Computed values

Crystal & Symmetry & Functional & Result \\
\hline
AgTaOCl4 & C2 & r²SCAN+rVV10 & lowest optical vibration -29 cm⁻¹; highest vibration at Γ, with the longitudinal shift 757 cm⁻¹ \\
NaGeP & P63mc, No. 186 & r²SCAN+rVV10 & lowest optical vibration 54 cm⁻¹; highest vibration at Γ, with the longitudinal shift 378 cm⁻¹; frequency of Na in step with its own copies 140 cm⁻¹ \\
RbSe & P-62m, No. 189 & r²SCAN+rVV10 & lowest optical vibration 40 cm⁻¹; highest vibration at Γ, with the longitudinal shift 268 cm⁻¹; total width of the hyperbolic ranges 48 cm⁻¹ \\
Tl4CaBr6 & C2/m & r²SCAN+rVV10 & lowest optical vibration 14 cm⁻¹; top vibration frequency 214 cm⁻¹ \\
Li3BiSe2Br2 & R-3m, No. 166 & r²SCAN+D4 & lowest optical vibration 40 cm⁻¹; highest vibration at Γ, with the longitudinal shift 330 cm⁻¹; total width of the hyperbolic ranges 109 cm⁻¹; lowest polar vibration 40 cm⁻¹ \\
TaO2(ClO2) & C2/m, No. 12 & r²SCAN+rVV10 & lowest optical vibration -33 cm⁻¹; highest vibration at Γ, with the longitudinal shift 998 cm⁻¹ \\
PbBi2Se4 & R-3m, No. 166 & r²SCAN+rVV10 & lowest optical vibration 30 cm⁻¹; highest vibration at Γ, with the longitudinal shift 178 cm⁻¹ \\
KSbSe2 & C2/c, No. 15 & r²SCAN+rVV10 & lowest optical vibration 41 cm⁻¹; highest vibration at Γ, with the longitudinal shift 229 cm⁻¹ \\